Calculated properties

r²SCAN predicts that monoclinic Bi2 Pt3 Te2 in C2/m has an average Pt Bader charge of -0.60 e, an average Bi Bader charge of 0.66 e and an average Te Bader charge of 0.23 e.